[r2SCAN] Ce2CuO2Se2 in P42/nmc: net moment = 0.14 μB per atom
[r²SCAN+rVV10] monoclinic Rb₂Ag₂PaSe₄ in C2/m, No. 12: nearest neighbours (Ag–Se) = 2.65 Å, nearest neighbours (Pa–Se) = 2.88 Å, nearest neighbours (Rb–Se) = 3.44 Å
[r²SCAN+SOC] C7H3CdNO4 in P21/c: r2SCAN gap with the coupling = 3.44 eV
[r²SCAN+U] K2UWO6 in I4/mmm: volume = 14.2 Å³ per atom